Calculated properties

[HSE06 on r2SCAN geometries] a-InGaZnO (In:Ga:Zn = 5:1:3), O atom (neighbours Zn at 1.99 Å (which has 4 O), In at 2.13 Å (5 O), In at 2.15 Å (5 O), In at 2.19 Å (5 O); 2.43 Å from the defect) at an O vacancy holding one H (charge +1; as H on metal; the missing O was bonded to 3 In and 1 Zn; nearest metals In at 2.0 Å, In at 2.4 Å, In at 2.5 Å, Zn at 2.9 Å and In at 3.4 Å) (remark: such values missed their lab check; a learned potential made the glass; the structure isn't a minimum in HSE06; the sign means little, as η is near 1): quadrupole coupling C_Q of ¹⁷O = -1.47 MHz, field-gradient asymmetry η = 0.97
[ωB97M-V//ωB97X-D3(BJ)] the gas-phase dissociation NCl⁺ → N + Cl⁺ (remark: not checked against measurements): dissociation energy at 0 K = 5.01 eV
[r2SCAN meta-GGA] a-InGaZnO (In:Ga:Zn = 1:1:4), O atom (bonded to 1 Ga and 2 Zn; to 1 In, 1 Ga and 1 Zn without the defect; 3.57 Å from the defect) at interstitial H (charge +1; as a hydroxyl; nearest metals In at 2.5 Å, Zn at 2.5 Å, Zn at 2.5 Å, Zn at 2.7 Å and In at 2.8 Å) (remark: such values missed their lab check; a learned potential made the glass; includes a lasting rearrangement of the glass): quadrupole coupling C_Q of ¹⁷O = 3.98 MHz, field-gradient asymmetry η = 0.59
[r2SCAN+rVV10] Co2(CO)8 adsorbed on bare CoSi2(111), ending in a Si-Co-Si trilayer, coverage 0.91 per nm², intact (remark: at best metastable, as a reacted form is lower in r2SCAN+rVV10): shortest bond from adsorbate Co to surface Si = 2.41 Å, shortest bond from adsorbate C to surface Co = 1.84 Å, shortest bond from adsorbate O to surface Si = 1.78 Å, largest change in Co-C bond length on adsorption = 0.181 Å, largest change in C-O bond length on adsorption = 0.172 Å, largest change in Co-Co bond length on adsorption = 0.119 Å
[harmonic transition-state theory on r2SCAN+rVV10//rev-vdW-DF2] the reaction SiHI2* → SiHI* + I* on Ni-terminated δ-Ni2Si(100) (axes b < a < c) (remark: the same calculation in rev-vdW-DF2 missed its lab check on barriers; no saddle was found on the path; further bonds break past the saddle): log10 of the forward rate constant in s⁻¹ (200 °C) = 12.9, log10 of the forward rate constant in s⁻¹ (300 °C) = 13.0, log10 of the forward rate constant in s⁻¹ (400 °C) = 13.1, log10 of the backward rate constant in s⁻¹ (300 °C, per site at unit coverages) = 8.3
[HSE06 hybrid DFT] trigonal LiNbO3, B(O) (remark: an unsure finite-size correction; the host's gap is unsure): transition level above valence band (+5/+3) = 4.08 eV, transition level below conduction band (+5/+3) = 1.15 eV
[RPBE//rev-vdW-DF2] SiH2 adsorbed on the Ir(211) surface (remark: the same calculation in rev-vdW-DF2 missed its lab check; some starts fell apart, so it may be short-lived): formation energy (against SiH4(g) and H2(g)) = -1.45 eV
[transition-state theory on r2SCAN+rVV10] amorphous Si2N2O network, reaction Si-O + H2 → Si-H + H-O of one molecule with one Si-O bond, scissile bond of 1.63 Å chosen to give a low-energy transition structure, attacked Si center bearing 3 O and 1 N, departing O 2-fold coordinated by Si with a bond angle of 120° (remark: not checked against measurements; a learned potential made the glass; may be several orders of magnitude too high; the attacked bond doesn't fully break; no tunnelling or back reaction): log10 of the rate constant in s⁻¹ (once the molecule is beside the bond, 25 °C) = -16.9, log10 of the rate per bond in s⁻¹ (in equilibrium with the gas at 1 bar, 25 °C) = -20.8